crystal	space group	case	method	remark	result
TiCoSi	Pnma, No. 62	neutral Ti monovacancy, Ti-rich limit	r²SCAN	-	E_f (unrelaxed) 4.13 eV; change in net magnetisation -3.8 μ_B
CaSi(BO3)2	R-3, No. 148	Ho replacing Ca	r2SCAN with HSE06 band edges	4f levels left out	(2-/3-) level relative to the valence band maximum 7.40 eV; (2-/3-) level's depth below the conduction band minimum 0.45 eV
NdHO	P4/nmm	(111) surface, ending in H2O2 over 4 Nd, from the bulk band edges	r²SCAN	4f levels left out	ionisation energy 4.20 eV
Mg3Al14O24	Cm	Al vacancy, site 4b at 0.0 0.25 0.38	r2SCAN with HSE06 band edges	-	(2-/3-) level relative to the valence band maximum 3.12 eV; (2-/3-) level's depth below the conduction band minimum 3.32 eV
clinoenstatite (MgSiO3)	P2_1/c, No. 14	Mg monovacancy, on the 4e position, fractional coordinates 0.24, 0.01, 0.46	HSE	-	(-/2-) level relative to the valence band maximum 1.84 eV; (-/2-) level's depth below the conduction band minimum 4.89 eV
Ba2SrO3 (102) surface	Fddd, No. 70	top layer BaSrO2, then Ba2O2, from the bulk band edges	r²SCAN	-	electron affinity 0.60 eV
K3Cd2SbO6	C2/m, No. 12	Cd monovacancy	HSE	further charges may be stable	(+/-) level relative to the valence band maximum 1.00 eV; (+/-) level's depth below the conduction band minimum 2.32 eV; (-/2-) level relative to the valence band maximum 1.04 eV; (-/2-) level's depth below the conduction band minimum 2.29 eV
Sn(SeO3)2	P2_1/c, No. 14	F replacing O, Wyckoff site 4e at 0.28, 0.16, 0.2, growth conditions giving the lowest defect formation energy	r2SCAN with HSE06 band edges	-	ΔE_f(q = +1) with the Fermi energy at the VBM -1.58 eV; ΔE_f(q = 0) with the Fermi energy at the VBM 0.89 eV; ΔE_f(q = -1) with the Fermi energy at the VBM 4.56 eV